Computed values

compound & space group & method & result \\
\hline
BiOF (bismuth oxyfluoride) & P3m1 & r2SCAN+D3(BJ) & reciprocal of the direction-averaged inverse hole effective mass 1.570 m₀; median photon energy of the optical transitions 6.290 eV \\
MgSc5Ni3Ag3 & Imm2 & PBEsol & calculated bandgap 0.00 eV \\
PbHg2Zn2Se5 & R3m & M06 & calculated bandgap 1.28 eV \\
KBiF6 (potassium hexafluorobismuthate) & R-3 & r²SCAN & ΔHf -2.38 eV/atom \\